compound  symmetry  theory  computed energy band gap [eV]
ZrGeF6  P2/c, no. 13  HSE06  5.80